DFT-r2SCAN predicts that Na2SVO4F3 in P-1 has a max. atomic spin moment ms of 1.628 μ_B. EAM (force field) gives W5Ag3 in #71 (remark: doubtful: it relaxed to a cell whose proportions differ from the given one's by over 8%) a volume per atom of 16.8 Å³ per atom.